Calculated properties

compound, space group, system, experiment, functional, result
Ga5As3S3, Cm, "temperature: 300, grain: 20", -, r²SCAN+rVV10, "r2SCAN-BTE phonon thermal conductivity at 300 K, maximised over all directions 14.06 W m-1 K-1; isotope-pure κph at T = 300 K, averaged over directions (BTE, r2SCAN) 13.17 W m-1 K-1; fractional four-phonon contribution to the inverse lifetime of heat-carrying phonons at 300 K from Boltzmann transport theory at the r2SCAN level 6.2 %; MFP below which phonons contribute 50% of κ_lat at 300 K (r²SCAN, BTE) 172.6 nm; lattice contribution to the thermal conductivity along a at 300 K (Boltzmann transport, r2SCAN functional) 14.00 W m-1 K-1; κph(300 K) parallel to b from the Peierls–Boltzmann equation at the r²SCAN level 11.42 W m-1 K-1"
ditungsten nitride, I41/amd, -, W2N (Fm-3m): density 17.893 g/cm³ (X-ray density), rev-vdW-DF2, mass density 17.48 g/cm^3; energy relative to the most stable decomposition products 163 meV per atom; total density of states (TDOS) at EF 0.56 per eV per atom